Relaxed structures from a DFT study of Mg on Al's site in Al2O3 (C2/m)

They can include metastable forms and reference structures, such as a clean host or a free molecule. Learned potentials proposed many of the starting structures, and made any amorphous part.

A periodic cell (Al75MgO114, net moment 1 μB), relaxed in HSE06:
190
Lattice="1.3533 11.64 -5.4554 -10.4556 5.82 -5.4297 3.1978 7.275 10.8979" pbc="T T T"
Al -8.43 17.458 -9.275
O -8.07 11.654 -7.566
O -8.049 14.558 -7.573
O -8.054 17.458 -7.562
Al -5.202 13.101 -7.073
Al -5.212 16.006 -7.063
O -4.275 11.647 -6.761
O -4.274 14.552 -6.768
Al -8.364 13.111 -6.45
Al -8.349 10.175 -6.428
Al -2.435 14.548 -6.445
Al -8.351 16.011 -6.433
O -6.523 10.3 -5.837
O -0.603 11.642 -5.821
O -6.509 13.129 -5.833
O -6.509 16.012 -5.812
O -6.51 18.921 -5.798
O -8.574 8.751 -5.118
O -2.58 10.201 -5.088
O -2.599 13.09 -5.076
O -8.5 14.556 -5.073
O -2.59 16.003 -5.076
O -8.499 11.651 -5.042
Mg -6.642 8.664 -4.499
Al -0.754 10.188 -4.46
Al -6.649 11.726 -4.55
Al -0.763 13.092 -4.456
Al -6.662 14.582 -4.454
Al -6.67 5.807 -4.443
Al -6.665 17.468 -4.446
Al -6.676 20.363 -4.424
O -4.736 8.747 -4.059
O 1.079 10.185 -4.131
O -4.837 11.623 -4.098
O 1.073 13.085 -4.126
O -4.819 14.555 -4.126
O -4.824 17.464 -4.114
Al -3.867 7.271 -3.815
Al -3.836 10.189 -3.813
Al -3.89 13.099 -3.828
Al -3.884 16.01 -3.833
O -6.968 4.333 -3.311
O -7.029 7.152 -3.259
O -1.08 8.735 -3.32
O -1.075 11.64 -3.317
O -6.952 13.119 -3.332
O -1.074 14.549 -3.32
O -6.973 16.016 -3.309
O -6.979 18.915 -3.301
O -6.989 21.821 -3.298
O -6.952 10.32 -3.213
O -3.475 4.36 -2.123
O -3.465 7.264 -2.104
O -3.464 10.204 -2.098
O -3.483 13.1 -2.124
O -3.483 16.008 -2.126
O -3.489 18.916 -2.122
Al -0.678 5.824 -1.616
Al -6.575 7.248 -1.603
Al -0.677 8.738 -1.613
Al -0.66 11.648 -1.613
Al -6.572 13.106 -1.619
Al -0.671 14.553 -1.615
Al -6.572 16.008 -1.601
Al -0.672 17.461 -1.612
Al -6.573 18.911 -1.594
Al -6.581 21.818 -1.593
Al -6.53 10.198 -1.438
O 0.258 4.375 -1.334
O -5.622 5.808 -1.285
O 0.253 7.282 -1.318
O -5.634 8.722 -1.321
O 0.261 10.188 -1.319
O -5.616 11.661 -1.295
O 0.276 13.106 -1.329
O -5.634 14.554 -1.319
O 0.27 16.008 -1.331
O -5.635 17.459 -1.311
O -5.64 20.366 -1.313
Al -3.789 5.813 -0.982
Al -3.778 8.726 -0.986
Al -3.768 11.654 -0.973
Al 2.119 13.097 -1.01
Al -3.791 14.556 -0.987
Al -3.795 17.461 -0.987
Al -3.796 20.367 -0.98
O -1.959 2.905 -0.361
O -1.96 5.821 -0.355
O -1.959 8.736 -0.354
O -1.949 11.65 -0.356
O -7.858 13.086 -0.361
O -1.959 14.552 -0.368
O -1.96 17.46 -0.365
O -7.878 10.184 -0.319
O -3.948 7.283 0.383
O -3.95 10.188 0.382
O 1.959 11.643 0.363
O -3.944 13.096 0.376
O 1.954 14.551 0.355
O -3.945 16.004 0.373
O -3.951 18.911 0.378
O -3.951 21.809 0.374
Al -2.12 4.365 1.001
Al -2.12 7.277 1.005
Al -2.11 10.186 1.009
Al -8.03 11.641 1.031
Al -2.108 13.095 1.005
Al -2.112 16.004 1.002
Al -2.111 18.911 0.996
O -0.287 4.37 1.33
O -0.278 7.283 1.329
O -6.178 8.736 1.33
O -0.268 10.186 1.327
O -6.182 11.625 1.323
O -0.266 13.093 1.32
O -6.175 14.548 1.324
O -0.268 16.004 1.315
O -6.178 17.457 1.331
O -0.265 18.915 1.317
O -6.183 20.373 1.331
Al 0.649 2.905 1.586
Al 0.643 5.825 1.607
Al -5.242 7.279 1.626
Al 0.668 8.733 1.609
Al -5.233 10.183 1.641
Al 0.67 11.64 1.613
Al -5.25 13.088 1.612
Al 0.663 14.549 1.61
Al -5.239 16.003 1.62
Al 0.662 17.458 1.61
Al -5.25 18.916 1.622
Al -5.243 21.826 1.617
O -2.43 5.823 2.139
O -2.424 8.731 2.142
O -2.421 11.639 2.14
O -2.41 14.548 2.129
O -2.412 17.46 2.134
O -2.418 20.362 2.128
O 1.089 2.929 3.298
O 1.097 5.803 3.307
O 1.078 8.724 3.315
O -4.84 10.177 3.34
O 1.079 11.636 3.317
O -4.869 13.073 3.313
O 1.062 14.552 3.317
O -4.823 16.005 3.32
O 1.059 17.454 3.317
O 1.072 20.367 3.318
Al -2.014 8.725 3.846
Al -2.02 11.634 3.85
Al -2.022 14.529 3.84
Al -2.026 17.469 3.848
O -1.072 7.267 4.123
O -1.077 10.178 4.129
O -6.999 11.629 4.141
O -1.07 13.081 4.122
O -6.991 14.547 4.13
O -1.106 16.001 4.147
Al 0.748 4.361 4.457
Al 0.769 7.275 4.455
Al 0.763 10.184 4.453
Al -5.153 11.637 4.47
Al 0.76 13.092 4.455
Al -5.143 14.541 4.46
Al 0.745 16.001 4.459
Al 0.764 18.913 4.453
O -3.331 14.431 5.028
O -3.309 8.717 5.09
O 2.594 10.18 5.077
O -3.313 11.609 5.091
O 2.592 13.091 5.078
O 2.586 16.003 5.082
O 0.602 5.819 5.812
O 0.611 8.722 5.814
O 0.609 11.632 5.817
O -5.319 13.064 5.817
O 0.609 14.542 5.813
Al 2.441 8.733 6.441
Al -3.461 10.177 6.446
Al 2.436 11.639 6.444
Al 2.433 14.552 6.439
O -1.615 10.178 6.776
O -1.613 13.094 6.782
Al -0.68 8.727 7.065
Al -0.685 11.638 7.067
O 2.128 7.274 7.576
O 2.129 10.183 7.577
O 2.124 13.098 7.575
Al 2.535 7.272 9.286
Al 2.534 10.185 9.287

A periodic cell (Al75MgO114, charge +1, net moment 2 μB), relaxed in HSE06:
190
Lattice="1.3533 11.64 -5.4554 -10.4556 5.82 -5.4297 3.1978 7.275 10.8979" pbc="T T T"
Al -8.441 14.55 -9.278
Al -8.429 17.459 -9.278
O -8.052 11.641 -7.567
O -8.051 14.543 -7.568
O -8.033 17.46 -7.569
Al -5.224 16.005 -7.053
Al -5.23 13.091 -7.04
O -4.286 11.639 -6.767
O -4.295 14.545 -6.759
Al -2.458 14.527 -6.463
Al -8.34 10.179 -6.43
Al -8.36 13.092 -6.428
Al -8.343 16.004 -6.436
O -6.513 10.183 -5.801
O -0.601 11.628 -5.822
O -6.522 13.093 -5.801
O -6.517 16.004 -5.808
O -6.517 18.914 -5.804
O -8.506 8.734 -5.062
O -2.596 10.181 -5.079
O -8.495 11.631 -5.071
O -2.595 13.088 -5.087
O -8.497 14.558 -5.073
O -2.594 16 -5.056
Al -0.757 10.173 -4.464
Al -0.755 13.06 -4.467
Al -6.662 5.826 -4.441
Al -6.669 8.731 -4.435
Al -6.666 11.642 -4.443
Al -6.672 14.55 -4.447
Al -6.683 17.458 -4.445
Al -6.675 20.37 -4.439
O -4.824 8.727 -4.118
O 1.087 10.187 -4.139
O -4.827 11.645 -4.125
O 1.087 13.093 -4.14
O -4.833 14.546 -4.119
O -4.846 17.451 -4.114
Al -3.884 7.274 -3.83
Al -3.895 10.187 -3.836
Al -3.888 13.095 -3.842
Al -3.909 16 -3.837
O -6.977 4.367 -3.306
O -6.977 7.276 -3.304
O -1.061 8.727 -3.327
O -6.978 10.191 -3.304
O -1.07 11.626 -3.327
O -6.989 13.099 -3.304
O -1.05 14.525 -3.343
O -6.988 16.003 -3.307
O -6.985 18.915 -3.308
O -6.983 21.828 -3.304
O -3.427 18.916 -2.155
O -3.522 4.342 -2.129
O -3.47 7.275 -2.123
O -3.519 10.206 -2.126
O -3.483 13.115 -2.136
O -3.448 16.032 -2.139
Al -0.664 5.795 -1.621
Al -6.575 7.277 -1.596
Al -0.666 8.744 -1.622
Al -6.573 10.194 -1.599
Al -0.652 11.644 -1.631
Al -6.568 13.111 -1.601
Al -0.668 14.542 -1.631
Al -6.573 16.014 -1.604
Al -6.581 18.916 -1.604
Al -6.572 21.819 -1.6
Al -0.631 17.442 -1.452
O 0.277 4.345 -1.318
O -5.643 5.818 -1.313
O 0.235 7.271 -1.294
O -5.644 8.737 -1.311
O 0.276 10.194 -1.319
O -5.642 11.654 -1.305
O 0.273 13.098 -1.333
O -5.625 14.567 -1.322
O 0.286 15.987 -1.308
O -5.625 17.469 -1.328
O -5.625 20.363 -1.327
Al -3.802 5.814 -0.995
Al -3.802 8.736 -0.994
Al -3.807 11.666 -1.013
Al 2.113 13.093 -1.004
Al -3.787 14.562 -0.991
Al -3.798 17.468 -0.985
Al -3.797 20.367 -0.984
O -1.958 2.871 -0.39
O -1.972 5.69 -0.412
O -1.972 8.857 -0.411
O -1.958 11.678 -0.391
O -1.954 14.567 -0.372
O -7.859 10.188 -0.341
O -7.854 13.104 -0.344
O -1.971 17.469 -0.327
O -4.006 7.274 0.355
O -3.946 10.19 0.4
O 1.943 11.636 0.364
O -3.944 13.107 0.365
O 1.958 14.554 0.363
O -3.946 16.011 0.367
O -3.953 18.915 0.366
O -3.947 21.821 0.369
Al -2.102 4.264 0.891
Mg -2.062 7.274 0.857
Al -2.103 10.285 0.891
Al -8.017 11.641 1.021
Al -2.111 13.13 0.991
Al -2.122 16.011 1.022
Al -2.134 18.918 1.044
O -0.293 4.39 1.345
O -6.194 8.739 1.345
O -0.294 10.163 1.344
O -6.177 11.648 1.343
O -0.271 13.102 1.313
O -6.17 14.55 1.334
O -0.273 16.017 1.32
O -6.172 17.457 1.328
O -0.275 18.912 1.313
O -6.175 20.37 1.326
O -0.203 7.276 1.406
Al 0.659 2.911 1.615
Al 0.708 5.822 1.633
Al -5.276 7.274 1.598
Al 0.707 8.732 1.632
Al -5.258 10.191 1.622
Al 0.654 11.644 1.615
Al -5.231 13.098 1.622
Al 0.664 14.557 1.609
Al -5.237 16.005 1.623
Al 0.674 17.463 1.628
Al -5.248 18.915 1.623
O -2.404 11.667 2.111
O -2.425 14.562 2.139
O -2.391 5.692 2.221
O -2.393 8.859 2.22
O -2.439 17.462 2.154
O -2.44 20.373 2.153
O 1.069 2.913 3.318
O 1.084 5.809 3.344
O 1.084 8.749 3.343
O -4.797 10.162 3.32
O 1.063 11.645 3.317
O -4.821 13.087 3.327
O 1.064 14.553 3.316
O -4.833 16 3.33
O 1.068 17.458 3.327
O 1.061 20.354 3.319
Al -2.025 11.657 3.826
Al -2.023 14.556 3.849
Al -2.022 17.458 3.859
Al -1.986 8.756 4.002
O -1.078 7.28 4.123
O -1.069 10.211 4.146
O -6.973 11.625 4.134
O -1.086 13.102 4.128
O -6.979 14.534 4.139
O -1.084 16.006 4.133
Al 0.782 4.355 4.469
Al 0.793 7.279 4.462
Al 0.78 10.202 4.469
Al -5.133 11.639 4.468
Al 0.755 13.102 4.454
Al -5.14 14.545 4.466
Al 0.757 16.001 4.459
Al 0.754 18.904 4.461
O -3.325 8.722 5.129
O 2.601 10.194 5.082
O -3.307 11.631 5.086
O 2.591 13.094 5.074
O -3.315 14.552 5.095
O 2.594 16 5.076
O 0.601 5.829 5.822
O 0.602 8.728 5.821
O 0.605 11.639 5.82
O -5.293 13.09 5.826
O 0.605 14.548 5.817
Al 2.445 8.728 6.447
Al 2.441 11.64 6.44
Al 2.438 14.546 6.44
Al -3.479 10.192 6.476
O -1.631 10.169 6.77
O -1.625 13.095 6.776
Al -0.683 8.724 7.075
Al -0.699 11.633 7.058
O 2.127 7.275 7.581
O 2.131 10.182 7.573
O 2.139 13.089 7.572
Al 2.539 7.26 9.286
Al 2.548 10.166 9.27

A periodic cell (Al75MgO114, net moment 1 μB), relaxed in HSE06:
190
Lattice="1.3533 11.64 -5.4554 -10.4556 5.82 -5.4297 3.1978 7.275 10.8979" pbc="T T T"
Al -8.435 14.55 -9.274
Al -8.428 17.458 -9.273
O -8.044 11.642 -7.567
O -8.038 14.545 -7.567
O -8.023 17.461 -7.568
Al -5.224 16.002 -7.06
Al -5.228 13.089 -7.05
O -4.285 11.637 -6.769
O -4.294 14.543 -6.759
Al -2.457 14.533 -6.461
Al -8.339 10.183 -6.431
Al -8.358 13.096 -6.427
Al -8.342 16.005 -6.432
O -6.508 10.178 -5.807
O -0.605 11.635 -5.817
O -6.518 13.091 -5.805
O -6.511 16.004 -5.808
O -6.505 18.919 -5.804
O -8.503 8.733 -5.062
O -2.594 10.183 -5.081
O -8.485 11.623 -5.074
O -2.595 13.089 -5.083
O -8.494 14.557 -5.072
O -2.594 15.994 -5.052
Al -0.755 10.176 -4.456
Al -0.757 13.063 -4.458
Al -6.662 5.82 -4.444
Al -6.665 8.729 -4.439
Al -6.662 11.641 -4.447
Al -6.674 14.55 -4.448
Al -6.671 17.462 -4.446
Al -6.658 20.373 -4.438
O -4.822 8.727 -4.128
O 1.089 10.186 -4.134
O -4.826 11.645 -4.132
O 1.088 13.091 -4.137
O -4.833 14.544 -4.117
O -4.838 17.456 -4.115
Al -3.884 7.274 -3.834
Al -3.895 10.187 -3.84
Al -3.888 13.094 -3.834
Al -3.911 16.001 -3.835
O -6.975 4.361 -3.312
O -6.973 7.274 -3.307
O -1.058 8.728 -3.327
O -6.973 10.189 -3.307
O -1.067 11.629 -3.317
O -6.985 13.096 -3.308
O -1.046 14.528 -3.339
O -6.982 16.006 -3.309
O -6.975 18.918 -3.306
O -6.975 21.829 -3.302
O -3.515 4.349 -2.122
O -3.468 7.274 -2.133
O -3.512 10.206 -2.14
O -3.483 13.108 -2.13
O -3.457 16.024 -2.136
O -3.461 18.897 -2.142
Al -0.672 5.808 -1.605
Al -6.564 7.276 -1.599
Al -0.669 8.746 -1.616
Al -6.563 10.194 -1.6
Al -0.665 11.638 -1.607
Al -6.571 13.107 -1.603
Al -0.663 14.542 -1.627
Al -6.582 16.01 -1.602
Al -6.575 18.916 -1.601
Al -6.562 21.822 -1.598
Al -0.622 17.451 -1.449
O 0.276 4.355 -1.316
O -5.642 5.811 -1.322
O 0.247 7.276 -1.307
O -5.637 8.736 -1.324
O 0.285 10.193 -1.333
O -5.64 11.656 -1.314
O 0.276 13.094 -1.33
O -5.631 14.565 -1.322
O 0.291 15.988 -1.303
O -5.636 17.461 -1.318
O -5.627 20.362 -1.315
Al -3.795 5.829 -0.984
Al -3.788 8.739 -0.994
Al -3.795 11.645 -0.991
Al 2.118 13.091 -1
Al -3.788 14.553 -0.987
Al -3.805 17.465 -0.984
Al -3.783 20.371 -0.996
O -1.958 2.876 -0.386
O -1.971 5.704 -0.392
O -1.976 8.849 -0.427
O -1.959 11.673 -0.368
O -1.952 14.567 -0.372
O -7.852 10.187 -0.342
O -7.856 13.103 -0.346
O -1.97 17.462 -0.329
O -4.021 7.255 0.326
O -3.963 10.218 0.362
O 1.96 11.648 0.361
O -3.947 13.116 0.37
O 1.966 14.555 0.365
O -3.948 16.009 0.369
O -3.95 18.913 0.369
O -3.945 21.822 0.377
Al -2.098 4.279 0.897
Mg -2.091 7.342 0.946
Al -2.12 10.199 1
Al -8.008 11.642 1.019
Al -2.107 13.103 0.991
Al -2.119 16.005 1.018
Al -2.124 18.923 1.018
O -0.285 4.383 1.347
O -6.179 8.742 1.346
O -0.26 10.189 1.326
O -6.172 11.645 1.342
O -0.263 13.106 1.318
O -6.174 14.551 1.334
O -0.268 16.016 1.323
O -6.172 17.459 1.333
O -0.272 18.905 1.316
O -6.172 20.371 1.332
O -0.185 7.26 1.384
Al 0.662 2.908 1.618
Al 0.715 5.818 1.63
Al -5.253 7.28 1.601
Al 0.683 8.737 1.627
Al -5.227 10.19 1.626
Al 0.666 11.646 1.612
Al -5.234 13.098 1.623
Al 0.671 14.557 1.611
Al -5.239 16.005 1.623
Al 0.679 17.462 1.628
Al -5.242 18.916 1.623
O -2.416 11.674 2.131
O -2.419 14.557 2.136
O -2.433 17.462 2.146
O -2.428 20.37 2.141
O -2.4 5.687 2.232
O -2.478 8.855 2.183
O 1.072 2.91 3.32
O 1.089 5.805 3.344
O 1.087 8.747 3.337
O -4.851 10.191 3.338
O 1.073 11.649 3.32
O -4.835 13.097 3.33
O 1.07 14.554 3.318
O -4.837 16.003 3.33
O 1.072 17.46 3.328
O 1.058 20.357 3.314
Al -2.024 8.76 3.84
Al -2.017 11.644 3.836
Al -2.019 14.55 3.845
Al -2.019 17.455 3.85
O -1.081 7.288 4.122
O -6.988 11.64 4.149
O -1.081 13.1 4.133
O -6.984 14.543 4.143
O -1.08 16.003 4.129
O -1.072 10.202 4.157
Al 0.787 4.356 4.471
Al 0.778 7.284 4.455
Al 0.761 10.197 4.463
Al -5.144 11.642 4.468
Al 0.759 13.1 4.456
Al -5.143 14.547 4.467
Al 0.763 16.002 4.46
Al 0.754 18.909 4.46
O -3.311 8.724 5.1
O 2.594 10.193 5.085
O -3.31 11.639 5.088
O 2.594 13.097 5.08
O -3.314 14.552 5.09
O 2.598 16.003 5.077
O 0.606 5.825 5.824
O 0.607 8.727 5.824
O 0.607 11.644 5.826
O -5.296 13.095 5.829
O 0.608 14.55 5.817
Al 2.44 8.73 6.444
Al 2.439 11.643 6.443
Al 2.442 14.548 6.445
Al -3.469 10.185 6.452
O -1.629 10.179 6.781
O -1.624 13.095 6.774
Al -0.692 8.726 7.061
Al -0.696 11.637 7.066
O 2.13 7.276 7.582
O 2.132 10.185 7.576
O 2.14 13.092 7.58
Al 2.533 7.271 9.288
Al 2.546 10.177 9.274

A periodic cell (Al75MgO114, charge -1), relaxed in HSE06:
190
Lattice="1.3533 11.64 -5.4554 -10.4556 5.82 -5.4297 3.1978 7.275 10.8979" pbc="T T T"
Al -8.441 14.55 -9.275
Al -8.43 17.459 -9.272
O -8.063 11.654 -7.58
O -8.049 14.552 -7.568
O -8.064 17.45 -7.558
Al -5.214 13.096 -7.051
Al -5.209 16.007 -7.061
O -4.265 11.648 -6.774
O -4.271 14.55 -6.766
Al -8.335 10.179 -6.427
Al -8.351 13.092 -6.431
Al -2.43 14.547 -6.44
Al -8.353 16.002 -6.428
O -6.526 10.295 -5.855
O -0.597 11.642 -5.822
O -6.51 13.126 -5.812
O -6.507 16.012 -5.813
O -6.51 18.913 -5.798
O -8.583 8.731 -5.144
O -2.575 10.202 -5.087
O -8.517 11.676 -5.08
O -2.583 13.102 -5.079
O -8.503 14.565 -5.07
O -2.581 16.004 -5.074
Al -0.755 10.189 -4.461
Al -0.75 13.097 -4.457
Al -6.658 14.556 -4.455
Al -6.67 5.824 -4.44
Mg -6.659 8.731 -4.418
Al -6.668 11.637 -4.443
Al -6.663 17.462 -4.449
Al -6.665 20.367 -4.449
O -4.713 8.731 -4.078
O 1.08 10.184 -4.13
O -4.805 11.645 -4.114
O 1.083 13.09 -4.126
O -4.81 14.557 -4.122
O -4.819 17.462 -4.112
Al -3.858 7.269 -3.817
Al -3.856 10.192 -3.817
Al -3.879 13.099 -3.831
Al -3.878 16.01 -3.832
O -6.964 4.336 -3.309
O -1.076 8.733 -3.325
O -1.069 11.643 -3.32
O -6.964 13.125 -3.315
O -1.064 14.552 -3.318
O -6.967 16.01 -3.312
O -6.974 18.914 -3.307
O -6.977 21.818 -3.309
O -7.04 7.145 -3.247
O -7.04 10.317 -3.249
O -3.472 4.359 -2.121
O -3.459 7.26 -2.103
O -3.46 10.203 -2.102
O -3.474 13.104 -2.122
O -3.478 16.008 -2.124
O -3.484 18.916 -2.121
Al -0.668 5.824 -1.616
Al -6.567 7.258 -1.597
Al -0.681 8.734 -1.615
Al -6.568 10.202 -1.599
Al -0.67 11.643 -1.611
Al -6.565 13.093 -1.611
Al -0.664 14.552 -1.612
Al -6.568 16.001 -1.605
Al -0.662 17.463 -1.61
Al -6.569 18.908 -1.603
Al -6.578 21.816 -1.602
O 0.265 4.374 -1.346
O -5.617 5.809 -1.281
O 0.255 7.285 -1.328
O -5.638 8.731 -1.32
O 0.255 10.185 -1.319
O -5.619 11.653 -1.285
O 0.264 13.096 -1.318
O -5.629 14.551 -1.314
O 0.267 16.007 -1.318
O -5.631 17.456 -1.315
O -5.638 20.364 -1.315
Al -3.783 5.814 -0.978
Al -3.795 8.731 -0.993
Al -3.787 11.649 -0.979
Al 2.112 13.094 -1.009
Al -3.788 14.554 -0.987
Al -3.789 17.461 -0.986
Al -3.796 20.37 -0.983
O -1.948 2.91 -0.362
O -1.952 5.819 -0.355
O -1.961 8.734 -0.355
O -1.956 11.649 -0.353
O -7.861 13.093 -0.36
O -1.956 14.554 -0.363
O -1.956 17.462 -0.364
O -7.865 10.185 -0.345
O -3.943 7.278 0.386
O -3.946 10.187 0.387
O 1.956 11.64 0.366
O -3.942 13.101 0.381
O 1.957 14.548 0.36
O -3.942 16.006 0.372
O -3.949 18.912 0.376
O -3.952 21.809 0.376
Al -2.101 4.367 1.003
Al -2.111 7.278 1.003
Al -2.115 10.187 1.005
Al -8.02 11.633 1.007
Al -2.11 13.097 1.006
Al -2.108 16.005 1.006
Al -2.11 18.913 1.003
O -0.269 4.372 1.332
O -0.272 7.278 1.329
O -6.175 8.729 1.335
O -0.272 10.187 1.328
O -6.181 11.634 1.333
O -0.266 13.095 1.325
O -6.174 14.549 1.322
O -0.265 16.005 1.322
O -6.176 17.457 1.322
O -0.263 18.915 1.323
O -6.181 20.373 1.324
Al 0.676 2.91 1.591
Al 0.675 5.823 1.612
Al -5.237 7.277 1.627
Al 0.666 8.732 1.61
Al -5.242 10.184 1.627
Al 0.667 11.64 1.612
Al -5.247 13.091 1.619
Al 0.668 14.55 1.611
Al -5.238 16.004 1.617
Al 0.668 17.459 1.614
Al -5.249 18.916 1.618
O -2.421 5.823 2.141
O -2.421 8.733 2.142
O -2.419 11.642 2.142
O -2.409 14.55 2.135
O -2.409 17.462 2.134
O -2.415 20.364 2.137
O 1.054 2.909 3.313
O 1.043 5.831 3.326
O 1.065 8.733 3.318
O -4.844 10.179 3.333
O 1.074 11.638 3.318
O -4.863 13.079 3.319
O 1.069 14.553 3.317
O -4.82 16.005 3.31
O 1.071 17.456 3.318
O 1.082 20.369 3.319
Al -2.02 8.734 3.848
Al -2.021 11.643 3.852
Al -2.028 14.541 3.853
Al -2.027 17.473 3.852
O -1.087 7.281 4.138
O -1.081 10.187 4.133
O -6.998 11.627 4.141
O -1.07 13.089 4.125
O -6.99 14.54 4.121
O -1.096 16.007 4.136
Al 0.761 4.364 4.445
Al 0.758 7.277 4.456
Al 0.761 10.186 4.454
Al -5.151 11.642 4.47
Al 0.762 13.096 4.454
Al -5.136 14.556 4.472
Al 0.747 16.005 4.461
Al 0.766 18.914 4.457
O -3.328 14.441 5.045
O -3.312 8.724 5.094
O 2.595 10.181 5.072
O -3.314 11.61 5.091
O 2.597 13.086 5.073
O 2.59 16.001 5.077
O 0.605 5.82 5.821
O 0.609 8.727 5.817
O 0.61 11.632 5.818
O -5.319 13.059 5.821
O 0.62 14.533 5.809
Al 2.442 8.727 6.438
Al 2.439 11.637 6.44
Al 2.437 14.551 6.435
Al -3.463 10.18 6.453
O -1.614 10.178 6.778
O -1.608 13.091 6.785
Al -0.68 8.727 7.07
Al -0.684 11.637 7.07
O 2.13 7.269 7.57
O 2.134 10.181 7.574
O 2.129 13.096 7.572
Al 2.536 7.269 9.279
Al 2.545 10.184 9.285
